Computed values

formula	space group	case	method	result
SnMoTe4	Cm	-	DFT-LDA	lowest optical-branch frequency at the BZ center (negative for an imaginary mode) 48.61 cm-1
Mg-Ir-Cu compound Mg₄IrCu	I422	pressure: 2.5 GPa	HISS	lowest optical-branch frequency at the BZ center (negative for an imaginary mode) 108.6 cm-1
rubidium lithium zinc sulfide RbLiZnS₂	C2/c	(100) in-plane biaxial strain of +4.5%, no out-of-plane cell relaxation	r2SCAN meta-GGA	lowest optical-branch frequency at the BZ center (negative for an imaginary mode) 37.87 cm-1; mean electronic dielectric constant ε_∞ 3.920; long-wavelength refractive index n_∞ averaged over polarisation directions 1.980
Li3 Sb1 Se2 Te2	Cmm2	-	GAM	lowest optical-branch frequency at the BZ center (negative for an imaginary mode) 39.04 cm-1
Cd3HgS4	R3m	-	SG4	lowest optical-branch frequency at the BZ center (negative for an imaginary mode) 24.27 cm-1
Ba-Pd-In-Sn compound BaPdInSn₂	I4mm	-	DFT (PBEsol)	lowest optical-branch frequency at the BZ center (negative for an imaginary mode) 52.37 cm-1; 300 K lattice-scattering resistivity in the basal plane 23.34 uOhm cm; phonon-limited resistivity along the c axis at 300 K 20.33 uOhm cm; λ_ep 0.304; electronic MFP λ_e (T = 300 K) 11.75 nm
Pd-Ag-Zn compound Pd₂AgZn	Fm3̄m	-	DFT (PBEsol)	lowest optical-branch frequency at the BZ center (negative for an imaginary mode) 145.7 cm-1
C1 Hf2 N2 V2	Imm2	-	DFT (PBEsol)	lowest optical-branch frequency at the BZ center (negative for an imaginary mode) 125.4 cm-1; λ_ep 0.591; electronic MFP λ_e (T = 300 K) 2.154 nm
α-tin(II) sulfide	Pnma	+3% (001) biaxial strain	HSE06 hybrid DFT	lowest optical-branch frequency at the BZ center (negative for an imaginary mode) 32.45 cm-1
C1 Ge8 Si3	P3m1	-	PET-OMAD-S (machine-learned potential)	lowest optical-branch frequency at the BZ center (negative for an imaginary mode) 41.32 cm-1
strontium nickel germanide SrNiGe₃	I4mm	-	DFT (PBEsol)	lowest optical-branch frequency at the BZ center (negative for an imaginary mode) 110.8 cm-1
potassium sodium tin oxide K₂Na₂SnO₄	C2/m	-	SevenNet-l3i5+D3(BJ) (machine-learned potential)	lowest optical-branch frequency at the BZ center (negative for an imaginary mode) 113.6 cm-1
mercury zinc sulfide HgZnS₂	I4̄2d	pressure: 4.5 GPa	HISS	lowest optical-branch frequency at the BZ center (negative for an imaginary mode) 39.37 cm-1
S1 Se4 Sn2 Te3 Ti2	P1	+2.4% [010]/[001] shear strain	r2SCAN meta-GGA	lowest optical-branch frequency at the BZ center (negative for an imaginary mode) 31.06 cm-1
tin silicide Sn₃Si₇	I4̄m2	-0.5% (001) biaxial strain	r2SCAN meta-GGA	lowest optical-branch frequency at the BZ center (negative for an imaginary mode) 37.22 cm-1
In2Te5	I4/m	-4.5% biaxial strain in the (001) plane	HSE12s	lowest optical-branch frequency at the BZ center (negative for an imaginary mode) 44.31 cm-1
Ca2 N4 Se1 Sr6	R3m	-	PET-MAD-S 1.6 (machine-learned potential)	lowest optical-branch frequency at the BZ center (negative for an imaginary mode) 58.76 cm-1
LaAuSe2	Pnnm	-4.5% biaxial strain in the (010) plane	DFT (PBEsol)	lowest optical-branch frequency at the BZ center (negative for an imaginary mode) -28.51 cm-1
Cd1 Pb3 S2 Se2	R3m	+3.6% [112̄0]/[11̄00] shear strain	DFT-LDA	lowest optical-branch frequency at the BZ center (negative for an imaginary mode) 39.87 cm-1
lanthanum gold copper germanide La₂AuCuGe₂	P3m1	-	PET-OMAD-S (machine-learned potential)	lowest optical-branch frequency at the BZ center (negative for an imaginary mode) 69.79 cm-1
Sr3Fe2PbO9	P-3m1	-	r2SCAN meta-GGA	lowest optical-branch frequency at the BZ center (negative for an imaginary mode) -60.99 cm-1
chalcopyrite AgAlS2	I-42d	+2.4% biaxial strain in the (110) plane	r2SCAN meta-GGA	lowest optical-branch frequency at the BZ center (negative for an imaginary mode) 36.89 cm-1
B7 P1 Sb6	I4̄m2	-	DFT (PBEsol)	lowest optical-branch frequency at the BZ center (negative for an imaginary mode) 69.70 cm-1
Ca-Y-Al compound Ca₃YAl₈	P3m1	-	DFT (PBEsol)	lowest optical-branch frequency at the BZ center (negative for an imaginary mode) 119.3 cm-1; 300 K lattice-scattering resistivity in the basal plane 25.84 uOhm cm; phonon-limited resistivity along the c axis at 300 K 23.30 uOhm cm; λ_ep 0.351; electronic MFP λ_e (T = 300 K) 7.199 nm
yttrium gold arsenide YAu₂As₂	P3̄m1	-	DFT (PBEsol)	lowest optical-branch frequency at the BZ center (negative for an imaginary mode) 51.90 cm-1
As1 Cl1 Se1	P3m1	pressure: 1 GPa	PET-MAD-S 1.6+D3(BJ) (machine-learned potential)	lowest optical-branch frequency at the BZ center (negative for an imaginary mode) 104.2 cm-1
sodium lutetium telluride NaLuTe₂	R3̄m	-	PET-OMAD-S+D3(BJ) (machine-learned potential)	lowest optical-branch frequency at the BZ center (negative for an imaginary mode) 91.14 cm-1
CdMn2TiO6	R3	on the lattice of CdMn2SnO6	DFT (PBEsol)	lowest optical-branch frequency at the BZ center (negative for an imaginary mode) 104.4 cm-1
Au-Ag compound Au₃Ag₂	C2/m	-2.4% (001) biaxial strain	r2SCAN meta-GGA	lowest optical-branch frequency at the BZ center (negative for an imaginary mode) 49.62 cm-1
Ti-Cu-Zn-Sn compound TiCuZnSn	Pmmm	-	DFT (PBEsol)	lowest optical-branch frequency at the BZ center (negative for an imaginary mode) 84.10 cm-1
V-Ir-Rh compound VIr₂Rh	P4/mmm	+2% (110) biaxial strain	PET-OMAD-S (machine-learned potential)	lowest optical-branch frequency at the BZ center (negative for an imaginary mode) 90.70 cm-1
CsAuSe3	C2/c	+2.4% shear strain between [001] and [010]	r2SCAN meta-GGA	lowest optical-branch frequency at the BZ center (negative for an imaginary mode) 15.56 cm-1